First-principles data

With PBEsol+D3(BJ), we obtain for a neutral native Se interstitial in trigonal Cd3SSeTe in No. 156 (24-atom cell, from the pure elements) (remark: doubtful: it includes the strain energy of another functional's geometry) a formation energy of 0.61 eV. With PBEsol, we obtain for a neutral interstitial Cu atom in monoclinic HfZrO4 in No. 7 (24-atom cell, from the pure elements) a formation energy of 4.24 eV. Calculations on a neutral F vacancy (site 1 of 3) in MgZn3F8 in Immm (36-atom cell, from the pure elements) with r2SCAN+D4 (remark: doubtful: it includes the strain energy of another functional's geometry) yield a formation energy of 6.21 eV. Calculations on a neutral Bi-on-Ga antisite (site 2 of 2) in Ga2AlBi3 in P3m1 (24-atom cell, from the pure elements) with PBEsol (remark: doubtful: it includes the strain energy of another functional's geometry) yield a formation energy of 0.66 eV. With LDA, we obtain for a neutral Ge-on-Te antisite (next to 3 Bi and 3 Ge) in a sheet of ScGeBiTe4 (28-atom cell, from the pure elements) (remark: doubtful: it includes the strain energy of another functional's geometry) a formation energy of 1.97 eV. With PET-MAD-S 1.6 (machine-learned potential), we obtain for a neutral vacant Nb site in trigonal VTaNbC3 in No. 156 (24-atom cell, from the pure elements) a formation energy of 4.52 eV. Calculations on a neutral vacant Al site (site 2 of 4) in orthorhombic Ta3Al5 in No. 47 (32-atom cell, Al-rich) with PET-OMat-S (machine-learned potential) yield a formation energy of 1.61 eV. Calculations on a neutral vacant Nb site in orthorhombic TaNbP2 in No. 44 (32-atom cell, from the pure elements) with PET-OMAD-S (machine-learned potential) yield a formation energy of 3.70 eV.